First-principles data

[DD-PBE0 on HSE06 geometries] monoclinic HfO2 (space group P21/c), Ca on Hf's site next to interstitial Li, charge 0, spin 1/2, about C1 symmetry, nucleus: Ca with 7 O at 2.21 to 2.41 Å and 1 Li at 2.34 Å, part of the defect, 2.36 Å from the atom with the most spin (remark: this charge is never the stable one): ⁴³Ca nuclear quadrupole coupling constant = -2.48 MHz, atomic spin population (Voronoi partitioning) = 0.009 electrons
[PBEsol ΔSCF on r²SCAN+rVV10 geometries] α-cristobalite SiO2(101) slab with single (Q3) silanols at a coverage of 4.9 nm⁻², O atom (in C4FeO4; bonded to C; O-C 1.15 Å; one of 2 alike) of the adsorbed product of the step Fe(CO)5 → Fe(CO)4* + CO, at a coverage of 0.61/nm² (remark: not checked against measurements; the product may have lower forms; less sure, as electrons probably drifted into a level that the hole pulls down): O 1s core-electron binding-energy shift relative to molecular Fe(CO)5 in the gas phase, O bound to C, mean over 5 atoms = -1.50 eV